DFT results

Compound; Space group; Method; Result; measured
BiCuSn3Se5; No. 156; r2SCAN; "volumetric mass density 6.47 g cm⁻³; energy above the lowest-energy combination of other phases 55 meV atom⁻¹; energy of cohesion 3.22 eV per atom; density of states at the Fermi level 0.01 per eV per atom"; -
SrMgSi; P4/nmm; r2SCAN; "volumetric mass density 3.00 g cm⁻³; energy above the lowest-energy combination of other phases -76 meV atom⁻¹; energy of cohesion 3.20 eV per atom; density of states at the Fermi level 0.03 per eV per atom"; -
beta-Y2Si2O7; No. 12; r2SCAN; "volumetric mass density 4.01 g cm⁻³; energy above the lowest-energy combination of other phases -23 meV atom⁻¹; energy of cohesion 6.91 eV per atom"; density 4.02 g/cm³ (β, theoretical (X-ray) density)
GeTe; No. 166; r2SCAN+rVV10; "volumetric mass density 5.84 g cm⁻³; energy of cohesion 3.35 eV per atom; density of states at the Fermi level 0.034 per eV per atom"; GeTe (R3m): density 6.2 g/cm³ (approximate), cohesive energy 589 kJ/mol, or 3.05 eV per atom (heats of formation)
Cs2Pb2(CO3)2(O2); C2/m; r2SCAN; "volumetric mass density 5.15 g cm⁻³; energy above the lowest-energy combination of other phases 108 meV atom⁻¹; energy of cohesion 4.66 eV per atom"; -
RbMn2ScTe4; No. 42; r2SCAN+rVV10; "volumetric mass density 3.47 g cm⁻³; energy above the lowest-energy combination of other phases 198 meV atom⁻¹; energy of cohesion 3.59 eV per atom"; -
V5Pd; No. 216; PBE; "volumetric mass density 7.12 g cm⁻³; energy above the lowest-energy combination of other phases 166 meV atom⁻¹; energy of cohesion 5.03 eV per atom; density of states at the Fermi level 1.11 per eV per atom"; -
Li6Zn4O7; No. 146; r2SCAN; "volumetric mass density 4.06 g cm⁻³; energy above the lowest-energy combination of other phases 39 meV atom⁻¹; energy of cohesion 3.87 eV per atom"; -